{"compound": "Co₄Mn₅O₁₀", "space_group": "Cc", "method": "r²SCAN+U", "computed band-gap energy [eV]": 1.04}